* Ta3Si5 (space group Pmmm, orthorhombic), with the lattice vectors of Ta3As5: PBE electronic DOS in a window of about ±0.2 eV centered on the Fermi energy 0.775 states/eV per atom
* Mn2PI (space group R-3m), on the lattice of Mn2PBr: PBE electronic DOS in a window of about ±0.2 eV centered on the Fermi energy 0.885 states/eV per atom, Fermi velocity averaged over the Fermi surface 2.271 10⁵ m/s, spin polarization ratio near the Fermi energy -38.33 %, highest spin moment of any atom 2.441 Bohr magnetons
* SnSe (space group P63/mmc, hexagonal): RPBE electronic DOS in a window of about ±0.2 eV centered on the Fermi energy 0.173 states/eV per atom, Fermi velocity averaged over the Fermi surface 6.012 10⁵ m/s
* BaHfFe2Si2 (space group P4mm, tetragonal): PBE electronic DOS in a window of about ±0.2 eV centered on the Fermi energy 0.778 states/eV per atom, G_VRH 39.18 GPa, E_Hill 96.93 GPa, elastic stiffness c11 167.7 GPa, elastic stiffness c12 42.88 GPa, elastic stiffness c13 28.96 GPa